Simulation summary

| formula | symmetry | system | functional | result |
|---|---|---|---|---|
| SnSi2Ge3 | No. 119 | neutral Sn_{Ge} defect (next to 2 Si and 2 Sn), in-plane strain: +1% biaxial, plane: (001), cell size: 54 atoms, μ_i = μ_i(pure element) | DFT (PBEsol) | formation energy 0.3 eV |
| La2PtZnGe2 | No. 187 | - | AM05 | density of states within about 0.4 eV of the Fermi level 0.625 states/eV per atom |